DFT results

When KTl (Cmce) is calculated with DFT-r2SCAN, the Tl–Tl nearest-neighbor distance is 3.07 Å and the shortest K–Tl bond length is 3.63 Å. We ran DFT-r2SCAN on TlAsClF$_{3}$ (P$\bar{1}$, triclinic) and found that its shortest As–F bond length is 1.75 Å, its shortest As–Cl bond length is 2.99 Å and its shortest Tl–F bond length is 3.00 Å. We ran r2SCAN+U on Zn$_{3}$Co$_{2}$Al$_{4}$O$_{12}$ (C2/m, monoclinic) and found that its shortest Al–O bond length is 1.90 Å, its shortest Co–O bond length is 1.92 Å and its shortest Zn–O bond length is 1.93 Å. When Y4Rh3Pd (P4/mmm) is calculated with DFT-r2SCAN, the shortest Y–Rh bond length is 2.96 Å and the shortest Y–Pd bond length is 2.99 Å. We ran DFT-r2SCAN on BaAg$_{2}$F$_{6}$ (C2/c, monoclinic) and found that its shortest Ag–F bond length is 2.05 Å and its shortest Ba–F bond length is 2.60 Å. When Ti5VMn4 (P4/mmm) is calculated with DFT-r2SCAN, the shortest Ti–Mn bond length is 2.65 Å and the shortest Ti–V bond length is 2.72 Å. When RbLiPbF$_{6}$ (P$\bar{3}$1c, trigonal) is calculated with DFT-r2SCAN, the shortest Li–F bond length is 2.05 Å, the shortest Pb–F bond length is 2.08 Å and the shortest Rb–F bond length is 2.82 Å. We ran DFT-r2SCAN on BaErReN$_{4}$ (P2$_{1}$/m, monoclinic) and found that its shortest Re–N bond length is 1.77 Å, its shortest Er–N bond length is 2.30 Å and its shortest Ba–N bond length is 2.67 Å.